Task: estimate the r2SCAN+rVV10 result for polar orthorhombic ZrO$_2$ (space group 29) with cation-site La at 12.5% and compensating O vacancies on 3.12% of the O sublattice ((001) film at 0% biaxial strain, one quasi-random Zr28La4O62 cell, single domain, axis 1 the long one and 3 along the polarization as counted from fluorite) (remark: not checked against measurements; the polar phase is strongly distorted).
Answer: stiffness tensor element c$_{11}$ 299 GPa, stiffness tensor element c$_{22}$ 373 GPa, stiffness tensor element c$_{33}$ 363 GPa, stiffness tensor element c$_{23}$ 136 GPa, stiffness tensor element c$_{13}$ 100 GPa and stiffness tensor element c$_{12}$ 122 GPa

Q: What does r2SCAN give for polar orthorhombic (Pca2_1) Hf$_{0.5}$Zr$_{0.5}$O$_2$, Gd on 6.25% of cation sites, Ce on 3.12% of cation sites, compensating O vacancies on 1.56% of O sites (stress-free, one quasi-random Zr15Hf14Gd2CeO63 cell, single domain, axis 1 the long one and 3 along the polarization as counted from fluorite) (remark: not checked against measurements)?
A: The stiffness tensor element c$_{11}$ is 344 GPa, the stiffness tensor element c$_{22}$ is 378 GPa, the stiffness tensor element c$_{33}$ is 377 GPa, the stiffness tensor element c$_{23}$ is 126 GPa, the stiffness tensor element c$_{13}$ is 110 GPa and the stiffness tensor element c$_{12}$ is 136 GPa.

Q: What does r2SCAN give for polar orthorhombic Hf$_{0.5}$Zr$_{0.5}$O$_2$ (space group 29) with cation-site Ba at 3.12% and compensating O vacancies on 1.56% of the O sublattice ((001) film at +1% biaxial strain, one quasi-random Zr16Hf15BaO63 cell, single domain, axis 1 the long one and 3 along the polarization as counted from fluorite) (remark: not checked against measurements)?
A: The stiffness tensor element c$_{11}$ is 283 GPa, the stiffness tensor element c$_{22}$ is 353 GPa, the stiffness tensor element c$_{33}$ is 354 GPa, the stiffness tensor element c$_{23}$ is 110 GPa, the stiffness tensor element c$_{13}$ is 79 GPa and the stiffness tensor element c$_{12}$ is 94 GPa.

Task: estimate the r2SCAN+rVV10 result for wurtzite Al0.67Sc0.33N with Gd on 4.17% of the cation sites (stress-free, one quasi-random Al30Sc16Gd2N48 cell, single domain) (remark: not checked against measurements).
Answer: stiffness tensor element c$_{11}$ 296 GPa, stiffness tensor element c$_{12}$ 150 GPa, stiffness tensor element c$_{13}$ 132 GPa, stiffness tensor element c$_{33}$ 199 GPa and stiffness tensor element c$_{44}$ 99 GPa

Q: What does PBEsol give for polar orthorhombic (Pca21) ZrO2 with Mg on 3.12% of the cation sites and W on 3.12% of the cation sites (stress-free, one quasi-random Zr30MgWO64 cell, single domain, axis 1 the long one and 3 along the polarization as counted from fluorite) (remark: not checked against measurements)?
A: The stiffness tensor element c$_{11}$ is 340 GPa, the stiffness tensor element c$_{22}$ is 363 GPa, the stiffness tensor element c$_{33}$ is 354 GPa, the stiffness tensor element c$_{23}$ is 120 GPa, the stiffness tensor element c$_{13}$ is 102 GPa and the stiffness tensor element c$_{12}$ is 133 GPa.

Q: What does HSE06 give for polar orthorhombic (Pca21) ZrO2 with Ga on 6.25% of the cation sites and compensating vacancies on 1.56% of the O sites (stress-free, one quasi-random Zr30Ga2O63 cell, single domain, axis 1 the long one and 3 along the polarization as counted from fluorite) (remark: not checked against measurements)?
A: The stiffness tensor element c$_{11}$ is 297 GPa, the stiffness tensor element c$_{22}$ is 388 GPa, the stiffness tensor element c$_{33}$ is 398 GPa, the stiffness tensor element c$_{23}$ is 131 GPa, the stiffness tensor element c$_{13}$ is 89 GPa and the stiffness tensor element c$_{12}$ is 115 GPa.

Task: estimate the HSE06 result for In and La co-doped wurtzite AlN (12.5% and 12.5% of cation sites, respectively) (stress-free, one quasi-random Al36In6La6N48 cell, single domain) (remark: not checked against measurements).
Answer: stiffness tensor element c$_{11}$ 293 GPa, stiffness tensor element c$_{12}$ 126 GPa, stiffness tensor element c$_{13}$ 106 GPa, stiffness tensor element c$_{33}$ 292 GPa and stiffness tensor element c$_{44}$ 82 GPa

Task: estimate the LDA result for polar orthorhombic HfO$_2$ (space group 29) with cation-site Sr at 6.25% and compensating O vacancies on 3.12% of the O sublattice ((001) film at +2% biaxial strain, one quasi-random Hf30Sr2O62 cell, single domain, axis 1 the long one and 3 along the polarization as counted from fluorite) (remark: not checked against measurements).
Answer: stiffness tensor element c$_{11}$ 299 GPa, stiffness tensor element c$_{22}$ 344 GPa, stiffness tensor element c$_{33}$ 332 GPa, stiffness tensor element c$_{23}$ 107 GPa, stiffness tensor element c$_{13}$ 95 GPa and stiffness tensor element c$_{12}$ 99 GPa